First-principles data

1. Ag2CuGeS4 (I-4): DFT (r2SCAN) bulk modulus B0 70 GPa
2. RbLiMgSe₂ (C2/m): r2SCAN + SOC valence-band spin-splitting energy 0.00 meV, spin-splitting parameter α of the valence band 0.00 eV Å, conduction-band spin splitting 0.00 meV, conduction-band spin-splitting coefficient α 0.00 eV Å
3. V₅W₂Mo (I4/mmm): DFT (r2SCAN) ωp 4.88 eV, √⟨v_F²⟩ 3.48 ×10⁵ m/s, λ × ρ0 8.18 ×10⁻¹⁶ Ω m², ωp,min 4.40 eV, maximum Drude plasma frequency 5.11 eV, product of resistivity and electron mean free path along the most favourable axis 7.39 ×10⁻¹⁶ Ω m²
4. C₁₄H₁₇N₃O₄ (P-1): r2SCAN+rVV10 shortest H–O distance 0.97 Å, shortest H–N distance 1.03 Å, shortest C–H distance 1.08 Å, shortest C–O distance 1.24 Å, shortest C–N distance 1.29 Å, distance between nearest carbon atoms 1.38 Å